DFT results

Calculations on a neutral oxygen monovacancy (V_O) in Y2IrO6 [P21/c, #14] (at the O-rich extreme) with DFT-r2SCAN yield a formation enthalpy of 2.50 eV. With r2SCAN+rVV10, we obtain for a neutral silver monovacancy (V_Ag) in ordered AgIn0.5Ga0.5TeSe [C2, #5] (at the Ag-rich extreme) a formation enthalpy of 0.51 eV. Calculations on a neutral oxygen monovacancy (v_O) in Magnéli phase V5O9 (at the O-rich extreme) with DFT-r2SCAN yield a formation enthalpy of 4.17 eV. Calculations on a neutral cadmium monovacancy (V_Cd) in CsLaCdTe3 [Cmcm, #63] (at the Cd-rich extreme) with r2SCAN+rVV10 yield a formation enthalpy of 2.48 eV. With DFT-r2SCAN, we obtain for a neutral platinum monovacancy (V_Pt) in Ca2Pt3Si [R-3m, #166] (at the Pt-rich extreme) a formation enthalpy of 2.29 eV. Calculations on a neutral S vacancy in CdIn4As4S [R3m] (S-rich) with r2SCAN+rVV10 yield a formation enthalpy of 2.83 eV. Calculations on a neutral O vacancy in NiSb2O6 [P42/mnm] (O-rich) with DFT-r2SCAN yield a formation enthalpy of 3.85 eV. With DFT-r2SCAN, we obtain for a neutral aluminum monovacancy (V_Al) in ZrPdAl [Amm2, #38] (at the Al-rich extreme) a formation enthalpy of 2.83 eV. Calculations on a neutral Te vacancy in Cu2TaPdTe4 [P-42m] (Te-rich) with r2SCAN+rVV10 yield a formation enthalpy of 3.08 eV. Calculations on a neutral oxygen monovacancy (V_O) in modified spinel Co2SiO4 (at the O-rich extreme) with DFT-r2SCAN yield a formation enthalpy of 4.15 eV. Calculations on a neutral oxygen monovacancy (V_O) in MgScAlO4 [R3m, #160] (at the O-rich extreme) with DFT-r2SCAN yield a formation enthalpy of 6.79 eV. With DFT-r2SCAN, we obtain for a neutral potassium monovacancy (V_K) in KAuHg [C2/m, #12] (at the K-rich extreme) a formation enthalpy of 1.56 eV. With r2SCAN+rVV10, we obtain for a neutral Sb vacancy in Li4Rh8SbTe3 [Pm-3m] (Sb-rich) a formation enthalpy of 3.24 eV. Calculations on a neutral O vacancy in Li4Mn2Si3O10 [C2/c] (O-rich) with r2SCAN+U yield a formation enthalpy of 5.61 eV. Calculations on a neutral cadmium monovacancy (V_Cd) in ordered Mg0.5Cd0.5Se [P-4m2, #115] (at the Cd-rich extreme) with DFT-r2SCAN yield a formation enthalpy of 3.72 eV. With r2SCAN+rVV10, we obtain for a neutral aluminum monovacancy (V_Al) in ordered Ga0.75Al0.25Sb [P-43m, #215] (at the Al-rich extreme) a formation enthalpy of 2.37 eV. With DFT-r2SCAN, we obtain for a neutral Zr vacancy in ZrFeCo [Imma] (Zr-rich) a formation enthalpy of 1.95 eV. With r2SCAN+U, we obtain for a neutral manganese monovacancy (V_Mn) in Ba5Y8Mn4O21 [I4/m, #87] (at the Mn-rich extreme) a formation enthalpy of 1.69 eV. Calculations on a neutral gallium monovacancy (V_Ga) in pyroxene-type BiGaO3 (at the Ga-rich extreme) with DFT-r2SCAN yield a formation enthalpy of 7.72 eV. Calculations on a neutral carbon monovacancy (V_C) in Hf2Nb2C3 [R-3m, #166] (at the C-rich extreme) with DFT-r2SCAN yield a formation enthalpy of 1.87 eV. With DFT-r2SCAN, we obtain for a neutral oxygen monovacancy (V_O) in Ac2RuO6 [P21/c, #14] (at the O-rich extreme) a formation enthalpy of 0.71 eV. With DFT-r2SCAN, we obtain for a neutral manganese monovacancy (V_Mn) in ScMnPt2 [I4/mmm, #139] (at the Mn-rich extreme) a formation enthalpy of 1.46 eV. Calculations on a neutral zinc monovacancy (V_Zn) in Tb2AgZn [P4/mmm, #123] (at the Zn-rich extreme) with r2SCAN+rVV10 yield a formation enthalpy of 1.50 eV. With DFT-r2SCAN, we obtain for a neutral Hf vacancy in Hf5Si3 [P63/mcm] (Hf-rich) a formation enthalpy of 2.41 eV.